Calculated properties

| crystal | system | functional | remark | quadrupole coupling C_Q of ¹⁷O [MHz] |
|---|---|---|---|---|
| amorphous In-Ga-Zn oxide (In:Ga:Zn = 1:1:2) | O atom (bonded to 2 In and 2 Zn at 1.99 to 2.12 Å), defect-free, quenched sample 6 | r2SCAN with semicore states | such values missed their lab check; a learned potential made the glass | -1.16 |